Computed values

When Ba<sub>3</sub>Te<sub>2</sub>O<sub>9</sub> [R-3m] is calculated with DFT-PBEsol, the compression modulus is 100 GPa.
When TaNb<sub>7</sub> [I4/mmm] is calculated with GFN1-xTB (tight binding), the compression modulus is 112 GPa.
When NbMo<sub>4</sub>Co [F-43m] (fixed NbFe<sub>4</sub>Co cell) is calculated with PET-OMat-S (machine-learned potential), the compression modulus is 586 GPa.
When Ca7As3O2 [I4/mmm] is calculated with MACE-MPA-0 (machine-learned potential), the compression modulus is 47 GPa.
We ran DFT-r2SCAN on Ti6RuRh [I4/mmm] and found that its compression modulus is 151 GPa.
We ran MACE-MPA-0+D3(BJ) (machine-learned potential) on SrScAgTe<sub>3</sub> [C2/m] and found that its compression modulus is 42 GPa.
When Mn<sub>2</sub>CoAl<sub>3</sub> [P4/mmm] is calculated with DFT-PBEsol, the compression modulus is 151 GPa.
We ran MACE-MPA-0 (machine-learned potential) on Ba2TlNbO6 [Fm-3m] and found that its compression modulus is 116 GPa.
When Sn<sub>3</sub>STe<sub>2</sub> [C2/m] (fixed Ge<sub>3</sub>STe<sub>2</sub> cell) is calculated with DFT-PBEsol, the compression modulus is 97 GPa.
We ran DFT-r2SCAN on NiSi2 [Fm-3m] and found that its compression modulus is 162 GPa.
We ran DFT-r2SCAN on Mn<sub>3</sub>Ga<sub>2</sub>Si [Cmmm] (fixed Mn<sub>3</sub>Al<sub>2</sub>Si cell) and found that its compression modulus is 134 GPa.
When Mo6SnGe [P4/mmm] is calculated with PET-MAD-S 1.6 (machine-learned potential), the compression modulus is 197 GPa.
We ran PET-OMat-S (machine-learned potential) on Ni<sub>2</sub>Cu<sub>4</sub>Al<sub>9</sub> [P-3m1] and found that its compression modulus is 114 GPa.
We ran MACE-MPA-0 (machine-learned potential) on Zn<sub>2</sub>AsN<sub>3</sub> [Cmc2<sub>1</sub>] and found that its compression modulus is 136 GPa.
We ran DFT-HSE06 on Ca<sub>8</sub>Rh [Fm-3m] and found that its compression modulus is 18 GPa.
We ran PET-MAD-S 1.6 (machine-learned potential) on Hf<sub>3</sub>Zr<sub>3</sub>PtSb<sub>2</sub> [P-62m] and found that its compression modulus is 114 GPa.